First-principles data

- hydroxylated (101) face of α-cristobalite SiO2 with 4.9 OH nm⁻² present as single silanols, band of the torsion of OH bonded to Hf (one mode per cell) at the reacting site before the step Hf-O-H* + Zr(NMe2)4 → Hf-O-Zr(NMe2)3* + HNMe2 (earlier: HfCl4 binds at O-H and loses Cl as HCl, then H2O replaces the grafted group's Cl with OH, releasing HCl (three times)), 1.6 nm² cell: DFT (PBEsol) (remark: not checked against measurements; less sure, as it couples to atoms that were held; rough, from few k-points) infrared intensity (per cell, summed over both in-plane directions) 9.2 km/mol
- OH-terminated m-HfO2(-111) (terminal OH: 2.3 nm⁻², bridging OH: 2.3 nm⁻²), N atom (in C12H30N4W; bonded to C and W) of reacted W(NtBu)2(NMe2)2 (turned into C12H31N4OW (with OH from the slab, on Hf and O)), coverage 0.57 per nm²: PBEsol ΔSCF on r²SCAN+rVV10 geometries (remark: its lab check passed, but had no case like this; other products may be lower) core-level N 1s binding energy (from the vacuum level of the adsorbate-free surface, calibrated to one measured line) 402.64 eV